First-principles data

cubic Hf2TaRe (space group Fm-3m)
functional: r2SCAN+rVV10
mean atomic volume: 18 A^3/atom

LiSrHS (space group P4/nmm)
functional: DFT-r2SCAN
mean atomic volume: 17 A^3/atom

TiNbCu (space group I4mm)
functional: r2SCAN+rVV10
mean atomic volume: 15 A^3/atom

rhombohedral AgBe2AlS4 (space group R3m)
functional: DFT-r2SCAN
mean atomic volume: 16 A^3/atom